zirconium tantalum lutetium oxide glass (Ta/(Zr+Ta+Lu) = 0.4, Lu/(Zr+Ta+Lu) = 0.07) / r2SCAN+rVV10 (remark: a learned potential made the glass; this method failed its lab check; its conductivities tend to be low) / thermal conductivity at 100 K from Allen-Feldman theory: 0.409 W/mK / thermal conductivity at 150 K from Allen-Feldman theory: 0.569 W/mK / thermal conductivity at 200 K from Allen-Feldman theory: 0.686 W/mK / thermal conductivity at 250 K from Allen-Feldman theory: 0.772 W/mK / thermal conductivity at 400 K from Allen-Feldman theory: 0.912 W/mK / thermal conductivity at 500 K from Allen-Feldman theory: 0.956 W/mK
amorphous C81H19 at 3.125 g/cm³ / r2SCAN+rVV10 (remark: a learned potential made the glass; the glass is under strong stress; this method failed its lab check; its conductivities tend to be low) / thermal conductivity at 600 K from Allen-Feldman theory: 3.53 W/mK
SiON glass (39.3 at.% Si, 24.9 at.% O and 35.8 at.% N) / r2SCAN+rVV10 (remark: a learned potential made the glass; this method failed its lab check; its conductivities tend to be low) / thermal conductivity at 600 K from Allen-Feldman theory: 1.51 W/mK
HfZrMgON glass (30.5 at.% Hf, 4.2 at.% Zr, 3.4 at.% Mg, 40.2 at.% O and 21.7 at.% N) / r2SCAN+rVV10 (remark: a learned potential made the glass; this method failed its lab check; its conductivities tend to be low) / thermal conductivity at 600 K from Allen-Feldman theory: 0.967 W/mK
SiBC glass (atomic ratio Si:B:C = 5:15:80, ρ = 2.995 g/cm³) / r2SCAN+rVV10 (remark: a learned potential made the glass; this method failed its lab check; its conductivities tend to be low) / thermal conductivity at 100 K from Allen-Feldman theory: 0.425 W/mK / thermal conductivity at 150 K from Allen-Feldman theory: 0.813 W/mK / thermal conductivity at 200 K from Allen-Feldman theory: 1.21 W/mK / thermal conductivity at 250 K from Allen-Feldman theory: 1.56 W/mK / thermal conductivity at 400 K from Allen-Feldman theory: 2.31 W/mK / thermal conductivity at 500 K from Allen-Feldman theory: 2.60 W/mK
hafnium aluminum titanium yttrium oxide glass (Al/(Hf+Al+Ti+Y) = 0.3, Ti/(Hf+Al+Ti+Y) = 0.21, Y/(Hf+Al+Ti+Y) = 0.18) / r2SCAN+rVV10 (remark: a learned potential made the glass; this method failed its lab check; its conductivities tend to be low) / thermal conductivity at 600 K from Allen-Feldman theory: 1.12 W/mK
amorphous Ti88Y12 oxide / r2SCAN+rVV10 (remark: a learned potential made the glass; this method failed its lab check; its conductivities tend to be low) / thermal conductivity at 600 K from Allen-Feldman theory: 1.40 W/mK
CaO-Al2O3-SiO2-MgO glass (27.1 mol% Al2O3, 7.9 mol% SiO2 and 6.9 mol% MgO, balance CaO) / r2SCAN+rVV10 (remark: a learned potential made the glass; this method failed its lab check; its conductivities tend to be low) / thermal conductivity at 600 K from Allen-Feldman theory: 1.18 W/mK
Ge–Te–S glass (32 at.% Ge, 30 at.% Te and 38 at.% S) / r2SCAN+rVV10 (remark: a learned potential made the glass; this method failed its lab check; its conductivities tend to be low) / thermal conductivity at 100 K from Allen-Feldman theory: 0.130 W/mK / thermal conductivity at 150 K from Allen-Feldman theory: 0.140 W/mK / thermal conductivity at 200 K from Allen-Feldman theory: 0.145 W/mK / thermal conductivity at 250 K from Allen-Feldman theory: 0.148 W/mK / thermal conductivity at 400 K from Allen-Feldman theory: 0.151 W/mK / thermal conductivity at 500 K from Allen-Feldman theory: 0.152 W/mK
Si0.296C0.568N0.136:H glass (19 at.% H, ρ = 2.777 g/cm³) / r2SCAN+rVV10 (remark: a learned potential made the glass; this method failed its lab check; its conductivities tend to be low) / thermal conductivity at 100 K from Allen-Feldman theory: 0.460 W/mK / thermal conductivity at 150 K from Allen-Feldman theory: 0.749 W/mK / thermal conductivity at 200 K from Allen-Feldman theory: 0.970 W/mK / thermal conductivity at 250 K from Allen-Feldman theory: 1.13 W/mK / thermal conductivity at 400 K from Allen-Feldman theory: 1.41 W/mK / thermal conductivity at 500 K from Allen-Feldman theory: 1.50 W/mK
amorphous Sb17Ge15Te47S21 / r2SCAN+rVV10 (remark: a learned potential made the glass; this method failed its lab check; its conductivities tend to be low) / thermal conductivity at 100 K from Allen-Feldman theory: 0.124 W/mK / thermal conductivity at 150 K from Allen-Feldman theory: 0.129 W/mK / thermal conductivity at 200 K from Allen-Feldman theory: 0.131 W/mK / thermal conductivity at 250 K from Allen-Feldman theory: 0.132 W/mK / thermal conductivity at 400 K from Allen-Feldman theory: 0.134 W/mK / thermal conductivity at 500 K from Allen-Feldman theory: 0.134 W/mK
Ge–Si–Se glass (37 at.% Ge, 18 at.% Si and 45 at.% Se) / r2SCAN+rVV10 (remark: a learned potential made the glass; this method failed its lab check; its conductivities tend to be low) / thermal conductivity at 600 K from Allen-Feldman theory: 0.202 W/mK